First-principles data

formula  space group  theory  result
monoclinic As1 Bi1 Sb2 Sc4  P2/m, #10  r²SCAN  mean atomic volume 24.6 Å³ per atom
cubic F6 Ti1 V1  Fm-3m, #225  r2SCAN+U shifted to the HSE06 gap  direct absorption coefficient at 589 nm 32 per μm; ideal solar cell efficiency η (thickness L = 0.5 μm, direct absorption) 24.7 %
trigonal Ag1 Br3 Mg1  P-31m, #162  r2SCAN+rVV10 shifted to the HSE06 gap  refractive index in the long-wavelength limit 1.95; ion-clamped dielectric constant 3.79; index of refraction n for 589 nm light 2.00; optical anisotropy Δn in the long-wavelength limit 0.066; double refraction for 589 nm light 0.072; νd 26
tetragonal B2 C6 F8 O6 Ru1  I4/m, #87  r2SCAN+rVV10  electron occupation of the 4d subshell per ruthenium atom 7.0; band center ε_4d − E_VBM of occupied Ru states -1.88 eV; electron occupation of the 2p subshell per boron atom 0.8; band center ε_2p − E_VBM of occupied B states -3.98 eV; electron occupation of the 2p subshell per carbon atom 2.0; band center ε_2p − E_VBM of occupied C states -4.25 eV
Ti2PdSn  P4/mmm  r²SCAN  resistivity × MFP, worst axis 19.7 ×10⁻¹⁶ Ω m²; current spin polarization -6 %
CsSnI3  Pnma  r2SCAN+rVV10  density of states effective mass for electrons 0.59 m_e; effective conduction band density of states (300 K) 1.1e+19 cm^-3; energy separation between the two lowest conduction bands 0.01 eV; hole eff. mass 0.11 m_e; m*_DOS,h 0.10 m_e; effective density of states in the valence band at 300 K 8.5e+17 cm^-3
hexagonal Ac1 H1 Se1  P63/mmc, #194  r²SCAN  electron effective mass in the ab plane 0.34 m_e; c-axis electron effective mass 0.44 m_e
tetragonal Cr1 Fr4 S4  P42/nmc, #137  r2SCAN+rVV10  E_f -1.22 eV/atom
tetragonal Ag1 Au2 In1 Te4  I-42m, #121  r2SCAN+rVV10  density of states at the Fermi level with spin-orbit coupling 0.56 per eV per atom
orthorhombic aluminum oxybromide  Pca21, #29  r2SCAN+rVV10  shortest Al–O distance 1.79 Å; shortest Al–Br distance 2.23 Å
rhombohedral Ca1 Rh1 Sr1 Zn1  R3m, #160  r2SCAN+rVV10  elastic constant C11 73.0 GPa; elastic constant C12 41.9 GPa; elastic constant C13 13.5 GPa; elastic constant C33 29.4 GPa; elastic constant C44 7.1 GPa; elastic constant C14 2.4 GPa
monoclinic As2 Ba1 In1 Rb1  C2/m, #12  r2SCAN+rVV10  shortest In–As distance 2.66 Å; shortest Ba–As distance 3.20 Å; shortest Rb–As distance 3.38 Å
triclinic Ca1 Cl8 Li2 U1  P-1, #2  r2SCAN+U  μ_U 1.87 μB
monoclinic Ag1 Au6 Ba2 Cu1  C2/m, #12  r²SCAN  average QTAIM charge of Ba 1.42 e; average QTAIM charge of Cu 0.24 e; average QTAIM charge of Ag 0.00 e; average QTAIM charge of Au -0.51 e
monoclinic Ag2 Cu1 F6 Ga1  P21/c, #14  r²SCAN  magnetisation μ0M 0.012 T; spin polarisation P(EF) -87 %
rhombohedral Bi2 Li1 S6 Ta1  R3, #146  r2SCAN + spin-orbit coupling  spin splitting of the valence band 33 meV; spin-orbit-induced spin splitting in the conduction band 290 meV